DFT results

initially bare GaN(10-10), after adsorbing 12.2 Cl per nm², 0.99 nm² cell by RPBE//r²SCAN+rVV10 (remark: a rebuilt layer, which a real surface needn't reach) -> shift of the vacuum level from the unmodified surface (against the potential deep in the slab) 1.78 eV
initially bare α-Al2O3(1-102), after adsorbing 4.1 HF per nm², 1.22 nm² cell by r²SCAN+rVV10 -> shift of the vacuum level from the unmodified surface (against the potential deep in the slab) 1.39 eV